Simulation summary

| crystal | symmetry | case | functional | remark | result |
|---|---|---|---|---|---|
| AlBiS₂ | P2/c | (0 1 0)-oriented surface, 10.5 Å thick | r2SCAN+SOC | doubtful: it includes the strain energy of another functional's geometry | surface energy σ 0.46 J m-2 |
| PdSeS | P2₁3 | - | DFT-PBEsol | - | atomic volume 18.1 Å3/atom |